First-principles data

| Formula | Symmetry | Case | Functional | Result |
|---|---|---|---|---|
| monoclinic tricadmium tellurate | - | (001) plane strained biaxially by +2% | HSE06@PBE | theoretical band gap 1.99 eV |
| rhombohedral ordered CdSe0.5Te0.5 | R-3m | - | PBEsol | density 7.255 g/cm³; mean distance to the nearest neighbour 2.878 Å; lattice constant a 4.090 Å; lattice constant c 20.45 Å; mean distance from the Cd site to its 6 nearest neighbours 2.914 Å |